Computed values

Crystal, Space group, Method, Result
Ca1 O6 Pb1 Ti2, "Amm2, No. 38", r2SCAN meta-GGA, formation enthalpy -2.98 eV atom⁻¹
In8 Mg3 Sr3, "Immm, No. 71", r2SCAN meta-GGA, stiffness coefficient c11 77.7 GPa; stiffness coefficient c12 36.2 GPa; stiffness coefficient c13 21.1 GPa; stiffness coefficient c22 62.6 GPa; stiffness coefficient c23 25.7 GPa; stiffness coefficient c33 66.6 GPa